Computed values

formula, system, method, ⁶⁹Ga quadrupole coupling constant [MHz], spin density integrated over the atom's Voronoi cell [electrons]
gallium nitride, "vacancy–Fe defect pair (V(N)–Fe(Ga)), charge +1, spin 5/2, about Cs symmetry, nucleus: Ga with 4 N at 1.94 to 1.95 Å, 3.2 Å from the atom with the most spin", DD-PBE0 on HSE06 geometries, 3.96, 0.014